Computed values

* clean monoclinic HfO$_2$(001) surface, C atom (bonded to 2 H, C and Zn, and to Hf of the surface) of intact adsorbed ZnEt2, adsorbate coverage of 0.95 per nm²: r²SCAN ΔSCF on r²SCAN+rVV10 geometries (remark: its lab check passed, but had no case like this; the surface is metastable, as it has a lower form) C 1s binding energy (referenced to the vacuum level of the adsorbate-free surface, calibrated to one measured line) 289.35 eV
* amorphous SiO$_2$ bearing 2.1 trimethylsiloxy (OSiMe3) groups and 2.1 OH per nm², C atom (in C5H8O2; bonded to 3 H and C; one of 2 alike) of reacted acetylacetone (enol) (turned into C6H11O2 (with CH3 from the slab, on Si)), adsorbate coverage of 0.69 per nm²: PBEsol ΔSCF on r²SCAN+rVV10 geometries (remark: its lab check passed, but had no case like this; one small patch, and a learned potential made the glass; the surface is metastable, as it has a lower form; other products may be lower) C 1s binding energy (referenced to the vacuum level of the adsorbate-free surface, calibrated to one measured line) 289.43 eV
* hydroxylated ($\bar{1}$11) face of monoclinic-phase ZrO$_2$ bearing 4.5 bridging OH groups per square nanometer, C atom (bonded to 2 O and C, and to O of the surface) of intact adsorbed CF3COOH, adsorbate coverage of 0.75 per nm²: PBEsol ΔSCF on r²SCAN+rVV10 geometries (remark: its lab check passed, but had no case like this; at best metastable, as a reacted form is lower; a bond of the surface opens) C 1s binding energy (referenced to the vacuum level of the adsorbate-free surface, calibrated to one measured line) 294.03 eV
* bare (111)-oriented iridium surface, C atom (in C4H10AlO; bonded to H, O and 2 C) of the adsorbed product of the step AlMe2(OiPr) → AlMe(OiPr)* + Me*, adsorbate coverage of 0.98 per nm²: PBEsol ΔSCF on r²SCAN+rVV10 geometries (remark: its lab check passed, but had no case like this; the product may have lower forms) C 1s binding energy (referenced to the Fermi level, calibrated to one measured line) 285.67 eV
* a-Si$_3$N$_4$ with 4.3 F/nm² and 4.3 NH/nm², C atom (in C2H3O2; bonded to 2 O and C) of reacted acetic acid (split into C2H3O2 (on Si) and H (on N)), adsorbate coverage of 0.86 per nm²: PBEsol ΔSCF on r²SCAN+rVV10 geometries (remark: its lab check passed, but had no case like this; one small patch, and a learned potential made the glass; the surface is metastable, as it has a lower form; other products may be lower; less sure, as electrons probably drifted into a level that the hole pulls down) C 1s binding energy (referenced to the vacuum level of the adsorbate-free surface, calibrated to one measured line) 293.87 eV
* bare Rh(111), C atom (in CH3; bonded to 3 H, and to 2 Rh of the surface) of the adsorbed product of the step OMe* → O* + CH3* (earlier: OMe is adsorbed alone), coverage 1.01 per nm²: PBEsol ΔSCF on r²SCAN+rVV10 geometries (remark: the product may have lower forms) C 1s binding energy (referenced to the Fermi level, calibrated to one measured line) 283.56 eV
* bare Si(100), with buckled dimers (p(2×2)), C atom (in C6H18N3Ti; bonded to 3 H and N; C-N 1.44 Å; one of 5 alike) of the adsorbed product of the step Ti(NMe2)4 → Ti(NMe2)3* + NMe2*, coverage 0.85 per nm²: HSE06 ΔSCF on r²SCAN+rVV10 geometries (remark: its lab check passed, but had no case like this; the product may have lower forms) C 1s binding energy (referenced to the vacuum level of the adsorbate-free surface, calibrated to one measured line) 291.07 eV
* (0001)-oriented α-Al$_2$O$_3$ with its surface hydroxylated to 15.3 bridging OH per nm², C atom (in a molecule with no bond to the surface; bonded to 3 H and C; one of 6 alike) of intact adsorbed Ir(acac)3, adsorbate coverage of 0.73 per nm²: r²SCAN ΔSCF on r²SCAN+rVV10 geometries (remark: its lab check passed, but had no case like this) C 1s binding energy (referenced to the vacuum level of the adsorbate-free surface, calibrated to one measured line) 289.51 eV
* bare, unpassivated (101) surface of the anatase polymorph of TiO$_2$, C atom (bonded to 3 H and N; one of 2 alike) of intact adsorbed HNMe2, adsorbate coverage of 0.86 per nm²: HSE06 ΔSCF on r²SCAN+rVV10 geometries C 1s binding energy (referenced to the vacuum level of the adsorbate-free surface, calibrated to one measured line) 291.43 eV
* bare (111)-oriented platinum surface, C atom (in C5O5W; bonded to O and W; C-O 1.13 Å, C-W 2.04 Å) of the adsorbed product of the step W(CO)6 → W(CO)5* + CO*, adsorbate coverage of 0.94 per nm²: RPBE ΔSCF on r²SCAN+rVV10 geometries (remark: its lab check passed, but had no case like this; the program warned about the relaxation's electronic state; the product may have lower forms; a charge-transfer final state, so the main line may lie higher) C 1s binding energy (referenced to the Fermi level, calibrated to one measured line) 285.77 eV
* non-passivated (11$\bar{2}$0) surface of 4H-SiC, surface C atom (bonded to H and 3 Si; level with the adsorbate-free surface's top heavy atom) beside reacted MeOH (split into CH3O (on Si) and H (on C)), adsorbate coverage of 0.93 per nm²: HSE06 ΔSCF on r²SCAN+rVV10 geometries (remark: other products may be lower) C 1s binding energy (referenced to the vacuum level of the adsorbate-free surface, calibrated to one measured line) 288.90 eV, C 1s BE shift from the substrate signal 1.01 eV
* bare (110)-oriented molybdenum surface, C atom (bonded to 3 H and C; one of 12 alike) of intact adsorbed Hf(OtBu)4, adsorbate coverage of 0.65 per nm²: r²SCAN ΔSCF on r²SCAN+rVV10 geometries (remark: its lab check passed, but had no case like this) C 1s binding energy (referenced to the Fermi level, calibrated to one measured line) 284.89 eV
* bare Cu(111), C atom (in C4O4W; bonded to O and W; one of 2 alike) of the adsorbed product of the step W(CO)5* → W(CO)4* + CO* (earlier: W(CO)6 dissociates at its bond to CO), coverage 1.14 per nm²: PBEsol ΔSCF on r²SCAN+rVV10 geometries (remark: its lab check passed, but had no case like this; the product may have lower forms) C 1s binding energy (referenced to the Fermi level, calibrated to one measured line) 285.51 eV
* hydroxylated wurtzite ZnO(0001), with 5.6 bridging OH per nm², C atom (in C4H10In; bonded to 2 H, C and In; one of 2 alike) of the adsorbed product of the step O-H* + InEt3 → O-InEt2* + C2H6, coverage 0.92 per nm²: r²SCAN ΔSCF on r²SCAN+rVV10 geometries (remark: its lab check passed, but had no case like this; the slab has an unscreened polarization field; the slab's own field lowers the top's lines by roughly 0.2 eV against the substrate's; the product may have lower forms) C 1s binding energy (referenced to the vacuum level of the adsorbate-free surface, calibrated to one measured line) 287.24 eV
* bare InP (110) substrate, C atom (bonded to 3 H and N; one of 6 alike) of intact adsorbed HfCp(NMe2)3, adsorbate coverage of 0.68 per nm²: HSE06 ΔSCF on r²SCAN+rVV10 geometries (remark: its lab check passed, but had no case like this) C 1s binding energy (referenced to the vacuum level of the adsorbate-free surface, calibrated to one measured line) 291.11 eV
* (0001)-oriented AlN with three-quarters of a monolayer of fluorine atoms, referenced to the topmost aluminum layer, C atom (bonded to 3 H and N; C-N 1.45 Å; one of 6 alike) of intact adsorbed Hf(NMe2)4, adsorbate coverage of 1.00 per nm²: HSE06 ΔSCF on r²SCAN+rVV10 geometries (remark: its lab check passed, but had no case like this; the slab has an unscreened polarization field; partly dissociated, with a bond stretched by over 18%; the slab's own field lowers the top's lines by roughly 0.55 eV against the substrate's; a bond of the surface opens) C 1s binding energy (referenced to the vacuum level of the adsorbate-free surface, calibrated to one measured line) 291.30 eV